Calculated properties

According to DFT (r2SCAN), CuV (space group P21/m, #11) has a formation enthalpy of 0.01 eV per atom.
At the hybrid DFT (HSE06) level, SrLiNaS2 (space group P3m1, #156) shows a calculated E_g of 4.40 eV.
According to DFT (r2SCAN), MoInO3 (space group Cm, #8) has a formation enthalpy of -1.79 eV per atom.
At the hybrid DFT (HSE06) level, Sc2OH4 (space group R3m, #160) shows a calculated E_g of 0.55 eV.
According to DFT (r2SCAN), Al4ZnCo2Mn (space group R-3m, #166) has a theoretical density of 5.65 g/cm^3, a decomposition energy (negative if stable) of 124 meV/atom, an E_coh per atom of 3.82 eV per atom and a density of states at the Fermi energy of 0.36 per eV per atom.
According to DFT (r2SCAN), Fe3Pt8Al (space group C2/m) has a theoretical density of 16.82 g/cm^3, an E_coh per atom of 5.68 eV per atom and a density of states at the Fermi energy of 0.526 per eV per atom.
At the DFT (r2SCAN) level, Ru2IrO5 (space group Pmn21) shows a theoretical density of 8.97 g/cm^3, a decomposition energy (negative if stable) of 134 meV/atom, an E_coh per atom of 5.18 eV per atom and a density of states at the Fermi energy of 0.52 per eV per atom.
At the r2SCAN+U level, Mg7Ni2Mn7O16 (space group P-42m) shows a magnetic moment of 0.03 μB per atom.
According to the relaxation of a second structure type (r2SCAN+rVV10), zinc-blende magnesium telluride (type: NiAs) has a volume change on transformation to the NiAs-type structure of -22.2 % and a calculated Kohn–Sham gap of the NiAs-type polymorph relative to the original structure of -1.72 eV.
At the r2SCANh level, CaHf(BH4)6 (space group Fm-3) shows a calculated E_g of 5.50 eV.
According to DFT (r2SCAN), 2H-BaMnO3 (space group P63/mmc) has a current spin polarization along the optimal direction of 0.00 %, a largest altermagnetic splitting between spin-up and spin-down bands of 0.00 eV, an average AM spin splitting of 0.000 eV and a stabilization energy of the best altermagnetic state over the best non-altermagnetic state of -1.6 meV per magnetic atom.
At the the RPA on the spins' coupling (on r2SCAN+U's orbitals) level, Ni2Cu2SrF12 (space group Pn-3, #201) shows a RPA energy gain of ferromagnetic over antiparallel alignment of -173 meV per magnetic atom and a J_RPA for the M–X–M superexchange path of -28.8 meV.